DFT results

Within DFT-r2SCAN, ReTlCl₆ (space group F-43m) is found to have a net magnetic moment of 0.25 μB/atom.

Within DFT-r2SCAN, Be₂Mn₂KAs₃ (space group P4mm) is found to have a net magnetic moment of 0.00 μB/atom.

Within rev-vdW-DF2, ZnO₂C₂N₂ (space group C2/m) is found to have a net magnetic moment of 0.00 μB/atom.

Within r2SCAN+rVV10, Li5Ba3Ga (space group P-62m) is found to have a net magnetic moment of 0.00 μB/atom.

Within DFT-r2SCAN, RhLi₇ (space group P6₃/mmc) is found to have a net magnetic moment of 0.00 μB/atom.

Ba₂RbF₅ (space group R3m) was studied in DFT-HSE06, where its net magnetic moment equals 0.00 μB/atom.

Within DFT-r2SCAN, PtGeS (space group R3) is found to have a net magnetic moment of 0.00 μB/atom.

Ba₃AgKTe₃ (space group P4/mmm) was studied in r2SCAN+rVV10, where its net magnetic moment equals 0.00 μB/atom.

Sr3C6Se2Cl2 (space group P-3m1) was studied in r2SCAN+rVV10, where its net magnetic moment equals 0.00 μB/atom.

Within DFT-PBE, hexagonal perovskite NiRbCl₃ is found to have a net magnetic moment of 0.00 μB/atom.

Li2Ba2ZnAs4 (space group Ibam) was studied in r2SCAN+rVV10, where its net magnetic moment equals 0.00 μB/atom.

KSb₂F₁₁ (space group P-1) was studied in DFT-r2SCAN, where its net magnetic moment equals 0.00 μB/atom.

Within r2SCAN+U, PtNiGe₂O₆ (space group Cmmm) (remark: the magnetic order is undecided) is found to have a net magnetic moment of 0.00 μB/atom.

SiClF₃ (space group P2₁/c) was studied in r2SCAN+rVV10, where its net magnetic moment equals 0.00 μB/atom.

Pd₇Li (space group Fm-3m) was studied in DFT-PBE, where its net magnetic moment equals 0.00 μB/atom.

Within DFT-PBE, W₁₂P₇ (space group P-6) is found to have a net magnetic moment of 0.00 μB/atom.

Within vdW-DF3-opt2, HfHg₂I₅Cl (space group P1) is found to have a net magnetic moment of 0.00 μB/atom.

Within DFT-r2SCAN, Ta₂ScGdB₆ (space group Pmc2₁) is found to have a net magnetic moment of 0.00 μB/atom.

Pd₂Mn₄Ba₃As₆ (space group I4/mmm) was studied in DFT-r2SCAN, where its net magnetic moment equals 0.00 μB/atom.

Cs2TlBiF6 (space group Fm-3m) was studied in DFT-r2SCAN, where its net magnetic moment equals 0.00 μB/atom.

Within DFT-PBE, Cs₃BAs₂ (space group C2/c) is found to have a net magnetic moment of 0.00 μB/atom.

Within r2SCAN+rVV10, Bi₄Mg₃Ba₃ (space group I-43d) is found to have a net magnetic moment of 0.00 μB/atom.

ZrSiH (space group Cmcm) was studied in DFT-PBE, where its net magnetic moment equals 0.00 μB/atom.

Co₉Fe₄ (space group R-3m) was studied in DFT-PBE, where its net magnetic moment equals 1.99 μB/atom.